Computed values

Calculations on BVO4 in I41/amd with r²SCAN yield a mh* (harmonic average over directions) of 1.880 m_0.

With SCAN, we obtain for KLi2As in #160 (remark: doubtful) a mh* (harmonic average over directions) of 0.540 m_0.